Computed values

At the ωB97M-V/SMD//B3LYP-D4 level, the SiF$_3$-NHSi(NH$_2$)$_3$ + HF reaction in water (Si–N bond breaking, silicon nitride cluster model) (3 further explicit waters, etchant at 1 mol/L, associative path) (remark: this method missed its lab check; the change with temperature is unreliable; another path, with a much lower barrier, may be taken instead; ωB97M-V's Si-N barriers are far below those from measured etch rates) shows a Gibbs free energy barrier at 80 °C (largest rise from the reactants or any preceding minimum) of 51.6 kJ mol⁻¹ and a log10 of the Eyring rate constant per bond (s⁻¹) at 80 °C and 1 M etchant of 5.2.

According to ωB97X-D3(BJ), the activated complex through which SiHCl$_3$ and SiF$_4$ exchange ligands in the gas phase to form SiCl$_3$F and SiHF$_3$ (singlet path) has an abs(ν$_{imag}$) of 134 cm-1, an interatomic distance of the additional Si···Si contact between the reactants of 2.75 angstrom, a silicon–silicon Mayer bond order for the additional bond joining the two reactants of 0.23 and a Σq_Hirshfeld (atoms of reactant 1) of 0.08 e.

According to r²SCAN on HSE06 geometries, Ge on Ga's site next to Mn on Ga's site in wurtzite GaN (P63mc) (charge 0, spin 5/2, about C1 symmetry, nucleus: N with 1 Ge at 1.83 Å, 2 Ga at 1.94 to 1.95 Å and 1 Mn at 2.11 Å, 2.11 Å from the atom with the most spin) has an e²Qq/h (¹⁴N) of -1.90 MHz and a net unpaired spin inside the atomic Voronoi polyhedron of 0.069 electrons.

According to RPBE on rescaled rev-vdW-DF2 geometries, Nb in place of one Ni atom 3.8 Å below the Ni-terminated δ-Ni2Si(100) surface (axes b < a < c) (remark: the same calculation in rev-vdW-DF2 missed its lab check on pure metals; the clean slab may be magnetic; a whole plane shifted sideways, so it may depend on the slab's size) has a Nb_Ni defect formation energy (μ_Nb from solid Nb, μ_Ni from ferromagnetic bulk Ni) of 1.18 eV.

According to r²SCAN+rVV10//rev-vdW-DF2, AlF$_2$I adspecies on the Al termination of Ni$_2$Al$_3$(10-11) (remark: the same calculation in rev-vdW-DF2 missed its lab check on binding energies) has a ΔG of adsorption at 200 °C and a pressure of 10 Pa, harmonic adsorbate model of -1.56 eV, a ΔG of adsorption at 300 °C and a pressure of 10 Pa, harmonic adsorbate model of -1.30 eV and a ΔG of adsorption at 400 °C and a pressure of 10 Pa, harmonic adsorbate model of -1.04 eV.

At the r²SCAN molecular dynamics level, one impact of a neutral 5 eV Cl atom on restructured a-Si$_3$N$_4$ with NH$_2$ and NH (incident along the normal, on a line that passes 1.12 Å from N 4.2 Å below the top and 0.41 Å from Si 5.2 Å below the top, slab at 0 K, depths below the host's highest atom, negative above it) (remark: one trajectory, not a mean; a learned potential made the glass) shows a nearest-neighbor distance of the projectile at t = 74.8 fs of 2.01 angstrom, a nearest-neighbor distance of the projectile at t = 85.3 fs of 2.01 angstrom, a nearest-neighbor distance of the projectile at t = 131.8 fs of 1.94 angstrom, a nearest-neighbor distance of the projectile at t = 182.8 fs of 1.93 angstrom, a nearest-neighbor distance of the projectile at t = 253.3 fs of 2.61 angstrom and a nearest-neighbor distance of the projectile at t = 310.3 fs of 3.53 angstrom.

According to DFT (r2SCAN), brittle cleavage parallel to the (100) crystallographic plane of orthorhombic Cu$_3$Sn (Pmmn) (D0a structure, axes b < c < a, cut between atomic planes 1.35 Å apart, with Cu and Sn outermost on one side and Cu on the other) has a decohesion energy without relaxation at a separation of 0.15 Å beyond the equilibrium interplanar spacing of 0.082 J m⁻², a decohesion energy without relaxation at a separation of 0.3 Å beyond the equilibrium interplanar spacing of 0.251 J m⁻², a decohesion energy without relaxation at a separation of 0.45 Å beyond the equilibrium interplanar spacing of 0.462 J m⁻², a decohesion energy without relaxation at a separation of 0.6 Å beyond the equilibrium interplanar spacing of 0.690 J m⁻², a decohesion energy without relaxation at a separation of 0.8 Å beyond the equilibrium interplanar spacing of 0.995 J m⁻² and a decohesion energy without relaxation at a separation of 1.05 Å beyond the equilibrium interplanar spacing of 1.346 J m⁻².

According to HSE06-D3(BJ)//r²SCAN+rVV10 with a ωB97M-V cluster correction, the etch step (*O)3Si(NH2) + HF(g) + H2O(g) → (*O)3SiF + H2O(g) + NH3(g) (HF replacing NH2, with H2O as the proton's relay) on α-cristobalite SiO2(101) with 4.9 single silanols per nm² (1.63 nm² cell) (remark: r2SCAN+rVV10 missed its lab check on barriers; a higher saddle may lie on the way; a proton is already shared or passed in the adsorbed state; other bonds change too) has an intrinsic activation barrier (referenced to the adsorbed reactants) of 0.81 eV.